Simulation summary

Q: What does PET-OMAD-S (machine-learned potential) give for intermetallic Ba₂Sr₂Zn [No. 139]?
A: The elastic constant C44 is 10.87 GPa and the Poisson's ratio (Hill average) is 0.210.

Q: What does HSE12s give for Sr2Zn3O5 [Immm]?
A: The mean electron effective mass is 0.36 electron masses.

Task: estimate the DFT (PBEsol) result for a (100) film of CaPdBi (about 11 Å thick (on the ordered crystal's own axes), with In for the outermost Bi).
Answer: calculated band gap 0.00 eV

Q: What does DFT (PBEsol) give for the intermetallic Au₃AgZn₄ (11-20) surface [No. 166] (4.4 Å thick layer)?
A: The surface energy is 0.94 J/m².

Q: What does DFT (r2SCAN) give for the NaAg₂AsO₄ (100) surface [No. 121] (9.9 Å thick layer)?
A: The surface energy is 0.70 J/m².

Task: estimate the r2SCAN+SOC result for a (001) slab of Y₅Bi₄S (yttrium bismuth sulfide) [No. 87] (6.1 Å thick layer) (remark: doubtful: it includes the strain energy of another functional's geometry).
Answer: surface energy 0.48 J/m²

Q: What does DFT (PBEsol) give for a (0001) film of Mn3Fe (about 12 Å thick ({0001} on the underlying hexagonal axes))?
A: The density of states within about 0.2 eV of the Fermi level is 1.098 states/eV per atom.

Task: estimate the DFT (r2SCAN) result for the intermetallic Ti₂Co₂Pd (100) surface [No. 127] (6.7 Å thick layer).
Answer: mean distance to the nearest neighbour 2.435 Å, distance between the film's outermost nuclei 5.202 Å and shortest distance between two atoms 2.336 Å

Task: estimate the hybrid DFT (HSE06) result for intermetallic La₃PtCu [No. 12] (remark: doubtful: it includes the strain energy of another functional's geometry).
Answer: formation energy -0.57 eV per atom

Q: What does r2SCAN+rVV10 give for Hf_{Mo} in Nb₂TiMoC₄ (niobium titanium molybdenum carbide) [No. 119] (1-in-4 replacement)?
A: The substitution energy is -2.50 eV.

Q: What does hybrid DFT (HSE06) give for the FrNa₂AsS₄ (100) surface [No. 121] (3.6 Å thick layer)?
A: The ionization potential is 6.01 eV.

Task: estimate the DFT (r2SCAN) result for Be_{Mg} (site 1 of 2) in MgBiO₃ (magnesium bismuth oxide) [No. 146] (1-in-8 replacement).
Answer: substitution energy 2.03 eV

Task: estimate the DFT (PBEsol) result for Zr_{Hf} in HfNbTi₃C₅ (hafnium niobium titanium carbide) [No. 107] (1-in-5 replacement).
Answer: substitution energy 0.28 eV

Q: What does DFT (r2SCAN) give for the (111) surface of AuGa2 [Fm-3m] (10.5 Å film)?
A: The work function is 4.39 eV.

Experimentally, Al2S3 (P61) has a formation enthalpy of -172.9 kcal/mol (298 K, combustion microbomb calorimetry).
Q: What does DFT-LDA give for Al₂S₃ (aluminum sulfide) [No. 109] (remark: doubtful: it includes the strain energy of another functional's geometry)?
A: The formation energy is -1.15 eV per atom.

Q: What does rVV10 give for a sheet of PdSnSe4 [P2/m] (1 layer)?
A: The ionization potential is 5.74 eV.

Task: estimate the HISS result for the ilmenite NiTiO₃ (11-20) surface (10.0 Å thick layer) (remark: not the ground state; doubtful: it includes the strain energy of another functional's geometry).
Answer: surface energy 1.55 J/m²

Task: estimate the DFT (PBEsol) result for MgRh₄Ge₆ (magnesium rhodium germanide) [No. 121].
Answer: formation energy -0.50 eV per atom

Q: What does rVV10 give for Si_{Bi} (next to 3 Bi) in sulphotsumoite (Bi₃Te₂S) (1-in-18 replacement) (remark: doubtful)?
A: The substitution energy is 1.18 eV.

Q: What does hybrid DFT (HSE06) give for the (11-20) surface of KHoS2 [R-3m] (8.0 Å film) (remark: not the ground state; doubtful)?
A: The calculated band gap is 3.36 eV.

Q: What does DFT (r2SCAN) give for InGa4P5 [I-4m2]?
A: The calculated band gap is 1.74 eV.

Task: estimate the PET-OMat-S+D3(BJ) (machine-learned potential) result for CsNaPtAs₂ (cesium sodium platinum arsenide) [No. 63] (remark: doubtful: it relaxed to a cell whose proportions differ from the given one's by over 8%).
Answer: lowest optical phonon at the zone centre (negative if imaginary) 60.21 cm⁻¹

Q: What does rev-vdW-DF2 give for ZrTiNb₂I₁₂ (zirconium titanium niobium iodide) [No. 12] (remark: doubtful)?
A: The volume is 34.8 Å³ per atom.

Task: estimate the DFT-LDA result for Ba₂ScPd₄Sb₃ (barium scandium palladium antimonide) [No. 115].
Answer: density of states within about 0.4 eV of the Fermi level 0.570 states/eV per atom

Task: estimate the DFT (PBEsol) result for intermetallic SrCa₅Zn₄ [No. 123].
Answer: bulk modulus 28 GPa

Task: estimate the DFT (r2SCAN) result for a film with its surfaces parallel to the (100) planes of intermetallic BaGa₃Al (approximately 11 Å thick, with Sn on the outermost Al sites) (remark: doubtful).
Answer: density of states within about 0.2 eV of the Fermi level 0.383 states/eV per atom

Task: estimate the hybrid DFT (HSE06) result for As_{Ag} in AgNCO [No. 11] (1-in-8 replacement) (remark: doubtful).
Answer: calculated widest gap near the Fermi level 1.520 eV

Q: What does hybrid DFT (HSE06) give for the (110) surface of CoPtCu [I4mm] (11.3 Å film)?
A: The work function is 4.78 eV.

Q: What does PBEsol0 give for Zn₂Cr₃AlSe₈ (zinc chromium aluminum selenide) [No. 166]?
A: The calculated widest gap near the Fermi level is 1.970 eV, the calculated gap between filled and empty levels is 1.970 eV and the largest spin moment on one atom is 3.125 μB.

Q: What does hybrid DFT (HSE06) give for Br_{S} in BeCd₃S₄ (beryllium cadmium sulfide) [No. 121] (with 25% bromine)?
A: The calculated widest gap near the Fermi level is 1.208 eV and the calculated gap between filled and empty levels is 0.000 eV.

Task: estimate the DFT (r2SCAN) result for Li₄Ga₄S₄TeSe₃ [No. 1].
Answer: hole mass (harmonic mean over directions) 0.634 m_e and energy of mixing from LiGaSTe and LiGaSSe in the Cc structure 5.149 meV/atom

Q: What does DFT (r2SCAN) give for TaNb₄CN₄ [No. 107]?
A: The density of states within about 0.2 eV of the Fermi level is 0.386 states/eV per atom.